Computed values

the reaction RhCp(CO)2(g) + 23/6 O3(g) → Rh(s) + 2/3 CpH(g) + 5/3 CO2(g) + 2 CO(g) + 23/6 O2(g) + 1/2 H2O(g) | CCSD(T) with measured sublimation enthalpies | reaction enthalpy at 298 K -13.52 eV
reaction Ru(dmbd)(CO)3(g) + 3 N2H4(g) → Ru(s) + 6 HCN(g) + 3 CO(g) + 8 H2(g), dmbd: 2,3-dimethylbutadiene | ωB97M-V with measured sublimation enthalpies (remark: this method missed its lab check) | reaction enthalpy at 298 K 7.00 eV
the reaction MoF6(g) + (CH3)2NNH2(g) → Mo(s) + 2 HCN(g) + 6 HF(g) | ωB97M-V with measured sublimation enthalpies (remark: this method missed its lab check) | reaction enthalpy at 298 K 1.60 eV
the reaction IrCl(CO)3(g) + 1/2 H2(g) → Ir(s) + 3 CO(g) + HCl(g) | ωB97M(2) with measured sublimation enthalpies (remark: the same calculation in ωB97M-V missed its lab check) | reaction enthalpy at 298 K 1.80 eV